{"compound": "Sc₂InN₃(100) surface", "space_group": "P4/nmm", "system": "9.6 Å slab", "method": "DFT-PBEsol", "surface energy σ [J/m2]": 2.39}
{"compound": "BaSrAl₂(110) surface", "space_group": "Cmcm", "system": "8.8 Å slab", "method": "DFT-r2SCAN", "remark": "doubtful: it includes the strain energy of another functional's geometry", "surface energy σ [J/m2]": 0.67}
{"compound": "Rh2Co3", "space_group": "I4/mmm", "system": "(101) surface, 7.7 Å film", "method": "SevenNet-0 (machine-learned potential)", "surface energy σ [J/m2]": 2.19}
{"compound": "NaHgPS₄(100) surface", "space_group": "I4̄", "system": "15.9 Å slab", "method": "DFT-PBEsol", "remark": "doubtful: the cells may differ in a second way, such as a distortion that only some of them made, so their differences needn't come from the stated change", "surface energy σ [J/m2]": 0.07}
{"compound": "Sn₂Te₅(100) surface", "space_group": "C2/m", "system": "5.8 Å slab", "method": "HISS", "remark": "doubtful: it includes the strain energy of another functional's geometry", "surface energy σ [J/m2]": 0.06}
{"compound": "Au₅Zn₂Al₂(010) surface", "space_group": "C2/m", "system": "4.4 Å slab", "method": "DFT-r2SCAN", "surface energy σ [J/m2]": 0.83}
{"compound": "Ti₄InGeC₂(112̄0) surface", "space_group": "P6̄m2", "system": "6.2 Å slab", "method": "DFT-r2SCAN", "surface energy σ [J/m2]": 2.35}
{"compound": "tetragonal triuranium silicide(101) surface", "system": "9.7 Å slab", "method": "r²SCAN+D3(BJ)-ATM", "remark": "doubtful: it includes the strain energy of another functional's geometry", "surface energy σ [J/m2]": 2.07}